Task: estimate the MACE-MPA-0 (machine-learned potential) result for a 2D slab of ordered W0.5Mo0.5S2 (uniaxial ΔL/L_0 = -2% along the in-plane direction orthogonal to a shortest lattice vector).
Answer: energy relative to the unstrained cell 5.590 meV/atom and uniaxial stress, positive in tension -3.046 N/m